Formula  System  Method  Remark  Result
OH-terminated amorphous SiO₂ (4.1 OH nm⁻²)  reaction O-[C3H9Si]* + Al(iBu)3 → O-Al(iBu)2* + [C3H9Si]iBu (Al(iBu)3 = triisobutylaluminium) at a full inhibitor layer of (dimethylamino)trimethylsilane (bound by SiMe3(NMe2) + H* → SiC3H9* + C2H7N; 2.8 per nm²), less one molecule per cell,, A = 1.45 nm² per cell  r²SCAN+rVV10  not checked against measurements; one patch of a glass that a learned potential made; the slab has a lower form  transition-state energy (relative to the separated reactants) 1.42 eV; activation barrier (from the adsorbed state) 2.50 eV
OH-terminated amorphous HfO₂ (6.7 OH nm⁻²)  reaction Hf(NMe2)4 → HfC8H24N4(H)* (in which the surface's O-H bond parts, with what it took from the surface in brackets; Hf(NMe2)4 = tetrakis(dimethylamido)hafnium) at a full inhibitor layer of pinacolborane (bound by HBpin + H* → BC6H12O2* + H2; 3.3 per nm²), A = 1.19 nm² per cell  rev-vdW-DF2//r²SCAN+rVV10  not checked against measurements; a higher saddle may lie on the way; one patch of a glass that a learned potential made  transition-state energy (relative to the separated reactants) 2.90 eV; activation barrier (from the adsorbed state) 3.50 eV
bare Cu(111)  reaction [C4H9S]* + Ru(C6H6)(chd) → [C4H9S]Ru(C6H6)* + chd (Ru(C6H6)(chd) = (benzene)(1,3-cyclohexadiene)ruthenium) at a full inhibitor layer of butanethiol (bound by BuSH → C4H9S* + ½ H2; 6.1 per nm²), less one molecule per cell,, 1.48 nm² cell  r²SCAN+rVV10  not checked against measurements; from a constrained structure, not a true saddle; its electronic state is in doubt  transition-state energy (relative to the separated reactants) 3.71 eV; activation barrier (from the adsorbed state) 4.32 eV
(110) face of tungsten with a half monolayer of atomic oxygen adsorbed in threefold hollow positions (2×1 periodicity)  reaction MoCl5 → MoCl4* + Cl* at a full inhibitor layer of (dimethylamino)trimethylsilane (bound by SiMe3(NMe2) → SiC3H9* + C2H6N*; 1.2 per nm²), A = 1.70 nm² per cell  r²SCAN+rVV10  not checked against measurements  transition-state energy (relative to the separated reactants) -1.62 eV; reaction energy (from the separated reactants to the adsorbed products) -2.57 eV
bare TiN(100)  reaction Ru(tmm)(CO)3 → Ru(tmm)(CO)2* + CO* (Ru(tmm)(CO)3 = tricarbonyl(trimethylenemethane)ruthenium) at a full inhibitor layer of 2,2,6,6-tetramethyl-3,5-heptanedione (enol) (bound by Hthd → C11H19O2* + ½ H2; 1.7 per nm²), 1.78 nm² cell  r²SCAN+rVV10  not checked against measurements; from a constrained structure, not a true saddle  transition-state energy (relative to the separated reactants) 0.28 eV; activation barrier (from the adsorbed state) 0.79 eV; shift of the transition-state energy by the inhibitor (inhibited less uninhibited surface, each at its best site) 1.05 eV
bare Mo(110) slab  reaction [C5H14NSi]* + InCp → C5H5* + [C5H14NSi]In* (InCp = (cyclopentadienyl)indium) at a full inhibitor layer of (dimethylamino)trimethylsilane (bound by SiMe3(NMe2) → SiC5H14N* + ½ H2; 2.0 per nm²), A = 1.54 nm² per cell  rev-vdW-DF2//r²SCAN+rVV10  not checked against measurements; from a constrained structure, not a true saddle  transition-state energy (relative to the separated reactants) 0.56 eV; activation barrier (from the adsorbed state) 0.92 eV
OH-terminated amorphous Al₂O₃ (7.2 OH nm⁻²)  reaction [C8H11O2Si]* + Mo(CO)6 → [C8H11O2Si]Mo(CO)5* + CO at a full inhibitor layer of trimethoxy(phenyl)silane (bound by SiPh(OMe)3 + H* → SiC8H11O2* + CH4O; 1.8 per nm²), less one molecule per cell,, A = 1.11 nm² per cell  ωB97M-V//r²SCAN+rVV10  not checked against measurements; one patch of a glass that a learned potential made; the slab has a lower form  transition-state energy (relative to the separated reactants) 0.55 eV; activation barrier (from the adsorbed state) 1.41 eV; reaction energy (from the separated reactants to the adsorbed products) -0.10 eV; reaction energy (from the separated reactants to the separated products) 0.10 eV
bare Ru(0001)  reaction Hf(NMe2)4 → C8H23HfN4* + H* (by C-H scission; Hf(NMe2)4 = tetrakis(dimethylamido)hafnium) at a full inhibitor layer of octylphosphonic acid (bound by OctPO3H2 → PC8H18O3* + ½ H2; 5.7 per nm²), 1.57 nm² cell  rev-vdW-DF2//r²SCAN+rVV10  not checked against measurements; a structure isn't fully relaxed; a surface atom is drawn up, over an unknown barrier; from a constrained structure, not a true saddle  transition-state energy (relative to the separated reactants) 9.48 eV; activation barrier (from the adsorbed state) 9.99 eV; shift of the transition-state energy by the inhibitor (inhibited less uninhibited surface, each at its best site) 12.31 eV
amorphous MoO₃ with 4.1 OH/nm² (model of the native oxide on Mo)  reaction [C4H9S]* + Ru(tmm)(CO)3 → [C4H9S]Ru(tmm)(CO)2* + CO (Ru(tmm)(CO)3 = tricarbonyl(trimethylenemethane)ruthenium) at a full inhibitor layer of butanethiol (bound by BuSH + OH* → C4H9S* + H2O; 4.1 per nm²), A = 1.46 nm² per cell  r²SCAN+rVV10  not checked against measurements; from a constrained structure, not a true saddle; one patch of a glass that a learned potential made  transition-state energy (relative to the separated reactants) 1.67 eV; activation barrier (from the adsorbed state) 2.42 eV